| crystal | symmetry | theory | remark | E$_{mix}$ (ref. Nb$_{5}$Mo and Ta$_{5}$Mo, both Cmmm) [meV/atom] |
|---|---|---|---|---|
| Ta$_{3}$Nb$_{2}$Mo | Cmmm | AM05 | doubtful: it includes the strain energy of another functional's geometry | -15.73 |